DFT results

| Crystal | System | Functional | Remark | Forward-barrier shift from zero-point motion with hydrogen [eV] | Zero-point correction to the forward migration or reaction barrier for ²H [eV] | Zero-point correction to the reverse barrier with hydrogen [eV] | ΔZPE‡_rev (D) [eV] | Zero-point energy of the products minus that of the reactants, with hydrogen [eV] | Reaction-energy shift from zero-point motion for ²H [eV] |
|---|---|---|---|---|---|---|---|---|---|
| an O vacancy near the interface of orthorhombic HfO2(100) on amorphous SiO2 | 5.8 Å into the orthorhombic HfO2 from interface 1, total charge +1, reaction: H in the O vacancy → the vacancy + H on a nearby anion | r²SCAN | one path at one site in one model; the end is hardly a minimum; only H's modes are counted, with one too many at the saddle; not checked against measurements | 0.032 | 0.023 | -0.072 | -0.051 | 0.104 | 0.074 |
| an O vacancy near the interface of amorphous SiO2 on rutile SnO2(101) | 1.9 Å into the rutile SnO2 from interface 1, total charge 0, reaction: the O vacancy + H2 → 2 H on its cations | r²SCAN | one path at one site in one model; the H2 is bound to the site; only H's modes are counted, with one too many at the saddle; not checked against measurements | -0.060 | -0.043 | -0.008 | -0.005 | -0.053 | -0.037 |